Simulation summary

[r2SCAN] CuSb in P63/mmc, (0001) slab: surface energy σ = 0.54 J m-2
[r²SCAN+rVV10] Sn5Sb2Te2 in P-3m1: density = 6.64 g/cm3, energy above the lowest-energy combination of other phases = 14 meV per atom, E_coh per atom = 3.19 eV atom⁻¹, density of states at the Fermi level = 0.16 per eV per atom
[r²SCAN+U] Cu3VO4 in C2/c: total magnetic moment per atom = 0.00 μB/atom
[r2SCAN] ZrAl2Ge in I4/mmm, (110) surface: WF = 4.10 eV
[HSE06] half-Heusler LuPtSb: calculated direct band gap = 0.42 eV, calculated band gap including spin-orbit coupling = 0.21 eV
[r2SCAN] PtAl3 in Cmcm: cell volume per atom = 16.8 Å^3/atom
[r2SCAN] Ti3Ni in Pm-3n (remark: the magnetic order is undecided): total magnetic moment per atom = 0.00 μB/atom
[r²SCAN+U] MnMo2O4 in Fd-3m: density = 5.88 g/cm3, energy above the lowest-energy combination of other phases = -41 meV per atom
[r²SCAN+U] SrCaCeIrO6 in P21: formation energy from the elements = -2.70 eV atom⁻¹
[r2SCAN] NaCu15Zn8Sn8S32 in P-4, temperature: 300: lattice thermal conductivity κ_L in the c direction at room temperature from the phonon BTE with the r2SCAN functional = 5.60 W/mK
[PBEsol] Zn3Re4Si5O6N10 in Pm: cell volume per atom = 9.7 Å^3/atom
[r2SCAN] Th3SnO7 in P4/nmm, (001) slab: surface energy σ = 0.12 J m-2
[r2SCAN] pyrochlore Ca2Ru2O7: total magnetic moment per atom = 0.00 μB/atom
[r2SCAN] Tm8Ru3Pt21 in Fm-3m: formation energy from the elements = -1.03 eV atom⁻¹
[r2SCAN] Gd2Mo3O12 in Pba2: formation energy from the elements = -2.69 eV atom⁻¹
[r2SCAN] Hf2N3 in Ia-3: K_0 = 224 GPa
[r2SCAN] CuPaO4 in I4/mcm, (001) slab: VBM depth below vacuum = 7.20 eV
[r2SCAN] MgHf2ON2 in P4/nmm: formation energy from the elements = -2.17 eV atom⁻¹
[r2SCAN] IrVO4 in Cmmm, (010) slab: surface energy σ = 0.98 J m-2
[r2SCAN] GaTi2CO2 in R-3m: K_0 = 114 GPa
[PBEsol] LaNiRu in Imma: density = 9.73 g/cm3, energy above the lowest-energy combination of other phases = -10 meV per atom, density of states at the Fermi level = 0.79 per eV per atom
[r2SCAN] Zn2InTaO6 in R3: stabilisation energy of the self-trapped hole relative to the delocalised hole = 0.50 eV, single-particle level of the hole polaron measured from the VBM = 1.63 eV
[r2SCAN] MgThO3 in Pnma: K_0 = 150 GPa
[r2SCAN] BaBiSbO6 in P312, (0001) slab: surface energy σ = 0.75 J m-2